Computed values

| Compound | Space group | Theory | Result |
|---|---|---|---|
| trigonal Ba4CaMn2O9 | No. 150 | r2SCAN+U | mean Bader charge (Ba) 1.56 e; mean Bader charge (Ca) 1.51 e; mean Bader charge (Mn) 1.93 e; mean Bader charge (O) -1.29 e |
| monoclinic AuInSi2Te6 | No. 15 | r2SCAN+rVV10 | elastic constant (C46) 1.3 GPa |
| tetragonal ScAu8Zn4 | No. 139 | r2SCAN | mean interband ε2 from 800 to 2500 nm 53 |
| hexagonal SrZn2Ga3 | No. 191 | r2SCAN | colour CIELAB (L*) 83; colour CIELAB (a*) 4; colour CIELAB (b*) -6; colour CIELAB (C*) 8 |
| tetragonal KNaCmNbO5 | No. 129 | r2SCAN | electrons per atom (filled shells, K 3p) 6.0; band centre from the valence band top (filled shells, K 3p) -13.80 eV; electrons per atom (filled shells, Cm 6d) 1.1; band centre from the valence band top (filled shells, Cm 6d) -3.77 eV; electrons per atom (filled shells, Cm 5f) 7.1; band centre from the valence band top (filled shells, Cm 5f) -1.26 eV |
| orthorhombic RbAuS | No. 63 | HSE06 | computed band gap 2.87 eV |
| monoclinic SrTe2F10 | No. 15 | r2SCAN+rVV10 | elastic constant (C11) 58.1 GPa; elastic constant (C12) 29.7 GPa; elastic constant (C13) 21.4 GPa; elastic constant (C22) 78.2 GPa; elastic constant (C23) 29.5 GPa; elastic constant (C33) 55.4 GPa |
| triclinic C7H8N2O8 | No. 2 | r2SCAN + spin-orbit coupling | valence spin splitting 0.00 meV; valence spin splitting coefficient α 0.00 eV Å; conduction spin splitting 0.00 meV; conduction spin splitting coefficient α 0.00 eV Å |
| tetragonal Hf4NiP | No. 124 | r2SCAN | interband ε2 (0.5 eV) 84; interband ε2 (0.75 eV) 55; interband ε2 (1 eV) 48; interband ε2 (1.25 eV) 31; interband ε2 (1.5 eV) 22; interband ε2 (2 eV) 20 |
| tetragonal Cu5Zn4 | No. 139 | r2SCAN | electrons per atom (filled shells, Cu 3d) 9.8; band centre from the Fermi level (filled shells, Cu 3d) -3.30 eV; electrons per atom (filled shells, Zn 3d) 10; band centre from the Fermi level (filled shells, Zn 3d) -7.86 eV |
| rhombohedral HgIrF6 | No. 148 | r2SCAN | electron mass (along c) 17 m_e |
| AgIn3As2Te2 | P-4m2 | r2SCAN+rVV10 | bulk modulus 52 GPa |
| tetragonal NiCu3Al4 | No. 123 | r2SCAN | volume 12.6 Å³/atom |
| cubic FePtAl2 | No. 225 | r2SCAN | bulk modulus 156 GPa |
| tetragonal Sr2Y2Ge2O | No. 139 | r2SCAN | absorption of a small sphere in water (400 to 700 nm) 16 μm²/μm³; absorption of a small sphere in water (700 to 1350 nm) 5.0 μm²/μm³ |
| triclinic Ba2Cu2AlF12 | No. 2 | r2SCAN | electron density of states mass 14 m_e; effective density of conduction states at 300 K 1.3e+21 per cm³; distance to the next conduction band of its spin 0.73 eV; hole mass 15 m_e; hole density of states mass 11 m_e; effective density of valence states at 300 K 9e+20 per cm³ |